DFT results

With r2SCAN+rVV10, we obtain for K3NaSn3Se8 (P4/nbm) an average Bader volume per K atom of 21.3 Å^3, an average Bader volume per Na atom of 10.3 Å^3, an average Bader volume per Sn atom of 20.3 Å^3 and an average Bader volume per Se atom of 38.5 Å^3. With DFT-r2SCAN, we obtain for tetragonal Nb4MoIr5 (P4/mmm) a product of resistivity and electron mean free path along the least favourable axis of 8.84 ×10⁻¹⁶ Ω m². Calculations on orthorhombic SrAgGa3 (Cmcm) with DFT-r2SCAN yield a Sr 4d PDOS at E_F (states/eV/Sr atom) of 0.32, an Ag 4d PDOS at E_F (states/eV/Ag atom) of 0.069, a Ga 4s PDOS at E_F (states/eV/Ga atom) of 0.065 and a Ga 4p PDOS at E_F (states/eV/Ga atom) of 0.31. Calculations on orthorhombic Sr6In5Sn (Cmmm) with DFT-r2SCAN yield an E_form of -0.56 eV atom⁻¹. Calculations on orthorhombic La3BiSb2 (Immm) with r2SCAN+rVV10 yield a stiffness coefficient c44 of 20.7 GPa, a stiffness coefficient c55 of 60.7 GPa and a stiffness coefficient c66 of 20.8 GPa. With DFT-r2SCAN, we obtain for Na4Au2AsP (Amm2) an E_form of -0.58 eV atom⁻¹. With r2SCAN+rVV10, we obtain for monoclinic Nb2WSe6 (C2/m) a CIELAB lightness L* of 70, a colour parameter a* of -3, a CIELAB b* of 7 and a CIELAB chroma of 7. Calculations on monoclinic Cs5AcO4 (C2/m) with r2SCAN+rVV10 yield an average net Bader charge per Cs atom of 0.72 e, an average net Bader charge per Ac atom of 2.17 e and an average net Bader charge per O atom of -1.45 e. With r2SCAN+U+rVV10 shifted to the HSE06 gap, we obtain for rhombohedral HgMnI2 (R-3m) a static index of refraction (electronic only) of 2.31, an optical dielectric constant of 5.32, a refractive index at a wavelength of 589 nm of 2.45, a Δn(λ → ∞) of 0.021, a birefringence value (Δn) at λ = 589 nm of 0.030 and a ν_d of 11. Calculations on tetragonal Ba3Y2O5Cl2 (I4/mmm) with DFT-r2SCAN yield a volume per atom of 20.3 Å³ per atom. Calculations on hexagonal TiNbAlC (P-6m2) with DFT-r2SCAN yield an average net Bader charge per Ti atom of 1.45 e, an average net Bader charge per Nb atom of 1.06 e, an average net Bader charge per Al atom of -0.57 e and an average net Bader charge per C atom of -1.93 e. Calculations on Rb6ZnO4 (P63mc) with DFT-r2SCAN yield a convex hull distance ΔE_hull of 23 meV per atom, a cohesive energy (E_coh) of 2.81 eV atom⁻¹ and a mass density of 4.57 g/cc.